Simulation summary

EuZrB₂O₆ [P-31c]; r2SCAN+U, with Eu²⁺ and U = 5 eV; r2SCAN+U energy of the lowest unoccupied 4f state: 13.2 eV; r2SCAN+U energy of the highest occupied 4f state: 2.4 eV
Mg₂EuH₆ [P4/mmm]; r2SCAN+U, with Eu²⁺ and U = 5 eV; r2SCAN+U energy of the lowest unoccupied 4f state: 10.8 eV; r2SCAN+U energy of the highest occupied 4f state: 0.6 eV